Simulation summary

gas-phase reaction SiHMe3 + NH3 → SiMe3(NH2) + H2 by ωB97M-V//PBE0-D3(BJ) (remark: not checked against measurements; the barrier from the reactants' complex may be much higher) -> Δ‡H (one step, 298 K, from separated reactants) 172.9 kJ mol⁻¹, Δ‡G (one step, 298 K, 1 bar, from separated reactants) 216 kJ mol⁻¹, Δ‡G (one step, 500 K, 1 bar, from separated reactants) 246 kJ mol⁻¹, Δ‡G (one step, 700 K, 1 bar, from separated reactants) 275 kJ mol⁻¹
cubic BAs [F-43m], Mo on B's site by DFT (r2SCAN) -> d_min(Mo–As), q = +1 2.33 angstrom, displacement of Mo from the lattice site in charge state +1 0.19 angstrom
bare Ru(0001) slab, C atom (in C13H17HfO; bonded to H, 2 C and Hf; one of 6 alike) of reacted Hf(MeCp)2Me(OMe) (split into C13H17HfO (on Ru) and CH3 (on Ru)), coverage 0.63 per nm² by RPBE ΔSCF on r²SCAN+rVV10 geometries (remark: not checked against measurements; other products may be lower; a charge-transfer final state, so the main line may lie higher) -> core-level C 1s binding-energy shift (relative to C bonded to H, 2 C and Hf in gaseous Hf(MeCp)2Me(OMe), 1.41, 1.42 and 2.49 Å from its heavy neighbours, after adding the adsorbate-free surface's work function) -0.36 eV
the aqueous cleavage of the Si-O bond of SiF3-OPO(OH)2 (a cluster model of phosphosilicate glass) by HF, 3 further explicit waters, etchant at 1 mol/L, an alternative to the lowest path found, associative path by ωB97M-V/C-PCM//B3LYP-D4 (remark: this method missed its lab check; rough, as a constrained structure stands in for a saddle; a structure keeps a stray imaginary mode) -> ΔG‡(25 °C, largest rise from reactants or any earlier minimum) 48.8 kJ mol⁻¹
tantalum nitride TaN [P-6m2], free-standing (0001) nanofilm (thickness 0.72 nm), 5 atomic layers, both faces Ta-terminated by PBEsol on rescaled r²SCAN geometries (remark: functionals differ widely on its moments) -> maximum atomic magnetic moment 0.00 μB
the aqueous cleavage of the Si-C bond of Si(OSiH3)3-CH3 (a cluster model of a low-k organosilicate) by F⁻ with NH4⁺, 3 further explicit waters, etchant at 1 mol/L, its parts already together, direct path with no adduct by LC-ωPBE-D3(BJ)/SMD//B3LYP-D4 (remark: this method missed its lab check) -> ΔG‡(25 °C, largest rise from reactants or any earlier minimum) 187.5 kJ mol⁻¹, log10 of the Eyring rate constant per bond (s⁻¹) at 25 °C and 1 M preassociated etchant -20.1
bare Si(100), with buckled dimers (p(2×2)) versus dried amorphous SiO2, with strained, exposed Si and 1.4 free OH per nm², initial uptake of SiCl4 with no inhibitor, precursor at 10 Pa by transition-state theory on r²SCAN+rVV10 (no better than guessing on published processes) (remark: this method missed its lab check on sticking probabilities; first steps on ideal surfaces, not a film's selectivity; one patch of a glass that a learned potential made; the limits are for a further step that takes 1 s or no time; the slab has a lower form; this approach missed its lab check on selectivity; uptake on bare Si may be too low) -> lower limit of log10 of the uptake-rate selectivity for bare Si over dried SiO2 at 400 °C 1.9, lower limit of log10 of the uptake-rate selectivity for bare Si over dried SiO2 at 500 °C 1.9, lower limit of log10 of the uptake-rate selectivity for bare Si over dried SiO2 at 600 °C 1.7, upper limit of log10 uptake-rate selectivity for bare Si over dried SiO2 at 400 °C 3.4, upper limit of log10 uptake-rate selectivity for bare Si over dried SiO2 at 500 °C 4.1, upper limit of log10 uptake-rate selectivity for bare Si over dried SiO2 at 600 °C 3.7
WOBr2 adsorbed on W(110) by detailed balance with unit sticking on RPBE//rev-vdW-DF2 (remark: the same calculation in rev-vdW-DF2 missed its lab check on binding energies; some starts fell apart, so it may be short-lived) -> base-10 logarithm of the desorption rate constant in s⁻¹ at 200 °C -18.2, base-10 logarithm of the desorption rate constant in s⁻¹ at 300 °C -11.8, base-10 logarithm of the desorption rate constant in s⁻¹ at 400 °C -7.3